First-principles data

When monoclinic Nb$_{2}$S$_{5}$ (P2$_{1}$/m) is calculated with r²SCAN+D3(BJ), the mean shortest distance from Nb to any other atom is 2.158 Å.